Calculated properties

r2SCAN+rVV10 run on Sr2AuP (R-3m) finished: splitting of the top two valence bands = 0.00 eV
r²SCAN run on NaLi4ReO6 (C2/m) finished: ΔE_hull = 25 meV atom⁻¹, E_coh per atom = 4.74 eV per atom, volumetric mass density = 4.95 g cm⁻³, energy of formation including the spin-orbit interaction = -2.068 eV per atom
r²SCAN run on pyrochlore bismuth zirconate finished: bulk modulus divided by modulus of rigidity = 2.17, longitudinal wave speed c_L = 5.91 km/s, shear-wave speed c_s = 3.16 km/s, average sound speed v_avg = 3.53 km/s, characteristic Debye temperature Θ = 436 K, κ_ph,min = 1.2 W/mK
r²SCAN run on Y5CN4 (R-3m) finished: mean Y Bader volume = 13.2 Å3, mean C Bader volume = 18.9 Å3, mean N Bader volume = 16.4 Å3
r²SCAN run on Co2Ni8Pd (C2/m) finished: main component V_zz of the EFG tensor at Co = 1.14 ×10²¹ V/m², electric field gradient asymmetry η at the cobalt nucleus = 0.15, magnitude of e²qQ/h at the Co site = 11.6 MHz, highest pure quadrupole resonance frequency of cobalt = 2.48 MHz, main component V_zz of the EFG tensor at Pd = 0.30 ×10²¹ V/m², electric field gradient asymmetry η at the palladium nucleus = 0.00
r2SCAN+U shifted to the HSE06 gap run on CaMn2F6 (P42/mnm) finished: E_onset (direct absorption, α = 1/μm) = 6.37 eV, theoretical absorption threshold measured from the band-gap energy = 1.10 eV, E_onset (direct absorption, α = 10/μm) = 7.21 eV, α_dir(589 nm) = 0.00 per μm, photovoltaic efficiency limit of a 0.5 μm film from direct optical transitions = 0.0 %
r2SCAN+U run on RbFeMo2O8 (P-3m1) finished: conduction-band density-of-states effective mass = 6.9 m₀, N_C (300 K) = 4.5e+20 cm⁻³, energy separation to the next conduction band of the same spin = 0.09 eV, effective mass of a hole (m*_h) = 6.1 m₀, effective hole mass for density of states calculations = 9.3 m₀, valence band effective density of states N_v at 300 K = 7.1e+20 cm⁻³
r²SCAN run on LaPdZn2 (Cmcm) finished: interband part of Im ε(ω) at a photon energy of 3 eV = 12, interband part of Im ε(ω) at a photon energy of 5 eV = 6.0